DFT results

A Zn atom (bonded to 4 O; 2.95 Å from the defect) at interstitial H (charge -1; as H on metal; nearest metals Zn at 1.7 Å, Ga at 1.8 Å, Zn at 2.7 Å, Ga at 2.9 Å and Zn at 3.0 Å) in amorphous InGaZnO₄ (a-InGaZnO₄) was studied in HSE06 on r2SCAN geometries (remark: such values missed their lab check; a learned potential made the glass; usually not the lowest form at this charge), where its quadrupole coupling C_Q of ⁶⁷Zn equals -21.6 MHz.